Computed values

Within PBEsol ΔSCF on r²SCAN+rVV10 geometries, a C atom (in C4H8O; bonded to 2 H and 2 C; one of 2 alike) of reacted butanal (turned into C5H11O (with CH3 from the slab, on Si)) on a-SiO2 (4.1 Si-CH3/nm²) (surface coverage 0.69 nm⁻²) (remark: not checked against measurements; one small patch, and a learned potential made the glass; other products may be lower) is found to have a core-level C 1s binding-energy shift (relative to C bonded to 2 H and 2 C in gaseous butanal, 1.50 and 1.52 Å from its heavy neighbours) of -1.77 eV.
A Ga atom (neighbours O at 1.81, 1.82 and 1.91 Å; nearest metal In at 3.10 Å; 1.69 Å from the defect) with the most spin in its sphere at an O vacancy (charge +1; the missing O was bonded to 2 In and 1 Ga; nearest metals Ga at 1.7 Å, In at 2.0 Å, In at 2.3 Å, Ga at 3.3 Å and Zn at 3.8 Å) in low-density a-InGaZnO4 (ρ = 4.75 g/cm³) was studied in r2SCAN (remark: not checked against measurements; a learned potential made the glass; this method's Ga and In couplings were 30 to 70% too small in two measured radicals; the isotropic part lacks core polarization; this form is never the stable one in HSE06), where its isotropic ⁶⁹Ga hyperfine interaction A_iso equals 932 MHz, its ⁶⁹Ga hyperfine tensor eigenvalue closest to zero equals 888 MHz, its ⁶⁹Ga HFC tensor principal value of intermediate magnitude equals 892 MHz and its principal value of A(⁶⁹Ga) with the largest magnitude equals 1015 MHz.
Zn(C2H5)2(ads) → Zn(C2H5)(ads) + C2H5(ads) on Ru(0001) was studied in harmonic transition-state theory on rev-vdW-DF2 (remark: this method missed its lab check on barriers; it probably has a faster way to split; no saddle was found on the path; a reactant or product has no intact minimum), where its log10 of the reverse reaction rate per site in s⁻¹ at unit coverages and 300 °C equals 3.0.
Within rev-vdW-DF2, the band of the Si-H stretch of SiH3 bonded to Si (the lower in wavenumber of 2 such; one mode per cell) at the reacting site after the step Si2H6(g) → Si2H5* + H* (at the two atoms of one dimer (bare Si and bare C)) on clean Si(001)-2×1 (2.4 nm² cell) (remark: the product may have lower forms) is found to have an average interatomic distance in the bonds that stretch of 1.513 Å.
Within LDA on r²SCAN+rVV10 geometries, a free-standing (011) film of 8 cation layers cut from polar orthorhombic (Pca21) HfO2 (polar axis c, with 3 NH3 taken up on each face per 37 Å² cell) (remark: not checked against measurements; includes the effect of the field from its faces' net charge) is found to have a slab energy in excess of the bulk crystal and free NH3 at 0 K, divided by the total area of both surfaces of 0.188 J/m² and a ΔE vs. bulk m-phase (P21/c) and free NH3 at 0 K of 103.1 meV per cation.